{"compound": "NbAu2Ag", "space_group": "P4/mmm", "method": "DFT-PBEsol", "average DOS within approximately ±0.2 eV of the Fermi level [states/eV per atom]": 0.617, "average band velocity magnitude at EF [10⁵ m/s]": 5.453, "isotropic shear modulus μ (Hill approximation) [GPa]": 48.88, "VRH-averaged elastic modulus E [GPa]": 133.4, "C11 [GPa]": 218.0, "C12 [GPa]": 122.0}
{"compound": "CdSiP2", "space_group": "I-42d", "system": "+1.5% uniaxial strain along [100], other dimensions held", "method": "PET-OMAD-S (machine-learned potential)", "remark": "without LO-TO splitting", "highest Γ-point phonon frequency [cm-1]": 462}
{"compound": "Cu2 Ti3 Zn1", "space_group": "P4/mmm", "method": "DFT-r2SCAN", "formation energy [eV per atom]": -0.14}
{"compound": "In1 O8 Sc1 W2", "space_group": "P3̄m1", "method": "DFT-HSE06", "cell volume per atom [A^3/atom]": 18.6}
{"compound": "Ga3 In1 P1 Sb3", "space_group": "P3m1", "system": "-1% uniaxial strain along [1-100]", "method": "DFT-HSE06", "cell volume per atom [A^3/atom]": 28.1}
{"compound": "Pd2 Ta1", "space_group": "Immm", "system": "-0.75% biaxial strain in the (100) plane", "method": "DFT-r2SCAN", "average DOS within approximately ±0.2 eV of the Fermi level [states/eV per atom]": 0.552, "average band velocity magnitude at EF [10⁵ m/s]": 5.305, "energy difference ΔE with respect to the unstrained lattice [meV/atom]": 1.545, "average in-plane normal stress (+ tensile, − compressive) [GPa]": -2.170}
{"compound": "Na1 P1 Zn1", "space_group": "P6₃/mmc", "method": "PET-OMat-S (machine-learned potential)", "cell volume per atom [A^3/atom]": 20.9}
{"compound": "Ba2AgAs", "space_group": "R-3m", "method": "DFT-r2SCAN", "direction-averaged hole mass mh (harmonic mean) [m_0]": 1.574}
{"compound": "F6 Li2 Mo1 Na1", "space_group": "R3̄", "system": "-3% uniaxial strain along [0001]", "method": "MACE-MPA-0 (machine-learned potential)", "cell volume per atom [A^3/atom]": 12.8}
{"compound": "Pb5 Pt6 Sn1", "space_group": "R32", "system": "-2.25% biaxial strain in the (0001) plane, other dimensions held", "method": "DFT-r2SCAN", "remark": "without LO-TO splitting", "highest Γ-point phonon frequency [cm-1]": 180}
{"compound": "Cu1 Ni1", "space_group": "Pm3̄m", "method": "DFT-PBEsol", "formation energy [eV per atom]": 0.09}
{"compound": "Ca6 Mg2 O1", "space_group": "Fm3̄m", "method": "DFT-HSE06", "average DOS within approximately ±0.2 eV of the Fermi level [states/eV per atom]": 0.523}